[r2SCAN with half a core hole] amorphous oxide of In and Zn in the atomic ratio 1:5, O atom (neighbours Zn at 1.96 Å (which has 4 O), Zn at 1.97 Å (4 O), In at 2.18 Å (6 O), Zn at 2.35 Å (5 O)), defect-free, quenched sample 6, 1 eV broadening, energy scale calibrated to ZnO's measured peak (remark: such values missed their lab check; a learned potential made the glass): E_onset (O K-edge, σ = 0.25 Mb) = 531.28 eV, absorption-weighted mean photon energy ⟨E⟩ at the O K edge from 528 to 548 eV = 538.42 eV, location of the 1st of 3 maxima in the O K-edge absorption cross-section = 533.9 eV, energy of the 2nd of 3 maxima in the oxygen K-edge X-ray absorption spectrum = 537.0 eV, O K-edge XANES peak position (peak 3 of 3) = 542.6 eV